glassy InGaZnO₄, In atom (bonded to 6 O at 2.04 to 2.44 Å), undefected host, quenched structure no. 7 by r2SCAN with semicore states (remark: such values missed their lab check, which had only other elements; a learned potential made the glass) -> quadrupole coupling C_Q of ¹¹⁵In 221 MHz